(100) face of tungsten with one carbon atom incorporated substitutionally in its first atomic layer, C moves off-site on relaxation
functional: r2SCAN+rVV10 on rescaled rev-vdW-DF2 geometries
remark: the same calculation in rev-vdW-DF2 missed its lab check on pure metals; metastable, as the impurity lies lower away from the site
substitution energy (C taken from gaseous CH4 minus 2 H2, W returned to solid W): 0.98 eV
segregation energy (from the like site 4.6 Å deep, negative if this site is favored): -3.64 eV

Ti in place of one Cu atom in the top plane of the Cu(111) surface
functional: BEEF-vdW on rescaled rev-vdW-DF2 geometries
remark: the same calculation in rev-vdW-DF2 missed its lab check on pure metals
substitution energy (Ti taken from solid Ti, Cu returned to solid Cu): 0.58 eV
segregation energy (from the like site 4.1 Å deep, negative if this site is favored): 0.36 eV

W substituting for one Si atom in the outermost atomic layer of Si-terminated CoSi₂(111), W moves off-site on relaxation
functional: RPBE on rescaled rev-vdW-DF2 geometries
remark: the same calculation in rev-vdW-DF2 missed its lab check on pure metals; the thin clean slab is slightly more stable with its upper planes slid
substitution energy (W taken from solid W, Si returned to solid Si): 1.13 eV
segregation energy (from the like site 6.1 Å deep, negative if this site is favored): 0.33 eV

P substituting for one Ni atom at a depth of 0.5 Å in Ni/Si-terminated NiSi(111), shortest axis b, longest axis c, phosphorus relaxes out of the lattice site
functional: r2SCAN+rVV10 on rescaled rev-vdW-DF2 geometries
remark: the same calculation in rev-vdW-DF2 missed its lab check on pure metals
substitution energy (P taken from gaseous PH3 minus 3/2 H2, Ni returned to ferromagnetic solid Ni): 0.42 eV
segregation energy (from the like site 4.0 Å deep, negative if this site is favored): -2.17 eV

B substituting for one Al atom at a depth of 4.2 Å in Al/Ni-terminated NiAl(110)
functional: rev-vdW-DF2
remark: this method missed its lab check on pure metals
substitution energy (B taken from gaseous BH3 minus 3/2 H2, Al returned to solid Al): 1.03 eV

Ga in place of one Ru atom 2.2 Å below the Ru/Si-terminated CsCl-type RuSi(110) surface
functional: RPBE on rescaled rev-vdW-DF2 geometries
remark: the same calculation in rev-vdW-DF2 missed its lab check on pure metals
substitution energy (Ga taken from gaseous GaH3 minus 3/2 H2, Ru returned to solid Ru): 1.24 eV
segregation energy (from the like site 4.2 Å deep, negative if this site is favored): -0.79 eV

W in place of one Ti atom 4.2 Å below the Al-terminated γ-TiAl(110) surface, indices of the four-atom cell
functional: RPBE on rescaled rev-vdW-DF2 geometries
remark: the same calculation in rev-vdW-DF2 missed its lab check on pure metals
substitution energy (W taken from solid W, Ti returned to solid Ti): 0.66 eV

substitutional Pt at a site 3.0 Å below the Ru(101̄0) surface
functional: r2SCAN+rVV10 on rescaled rev-vdW-DF2 geometries
remark: the same calculation in rev-vdW-DF2 missed its lab check on pure metals
substitution energy (Pt taken from solid Pt, Ru returned to solid Ru): 0.13 eV
segregation energy (from the like site 4.6 Å deep, negative if this site is favored): 0.21 eV

Pt substituting for one Rh atom 4.5 Å beneath the stepped Rh(211) surface
functional: BEEF-vdW on rescaled rev-vdW-DF2 geometries
remark: the same calculation in rev-vdW-DF2 missed its lab check on pure metals
substitution energy (Pt taken from solid Pt, Rh returned to solid Rh): -0.04 eV

Mg in place of one Si atom in the top plane of the Si-terminated tetragonal MoSi2(112) surface
functional: rev-vdW-DF2
remark: this method missed its lab check on pure metals
substitution energy (Mg taken from solid Mg, Si returned to solid Si): -0.36 eV
segregation energy (from the like site 4.4 Å deep, negative if this site is favored): -1.74 eV

N_Si in ZrSi₂(021) (Si termination, depth 5.3 Å), axes c < a < b
functional: BEEF-vdW on rescaled rev-vdW-DF2 geometries
remark: the same calculation in rev-vdW-DF2 missed its lab check on pure metals
substitution energy (N taken from gaseous NH3 minus 3/2 H2, Si returned to solid Si): 3.03 eV

B_Al in Al₃Ta(110) (Al termination, depth 1.1 Å)
functional: rev-vdW-DF2
remark: this method missed its lab check on pure metals
substitution energy (B taken from gaseous BH3 minus 3/2 H2, Al returned to solid Al): 0.97 eV
segregation energy (from the like site 4.0 Å deep, negative if this site is favored): 0.66 eV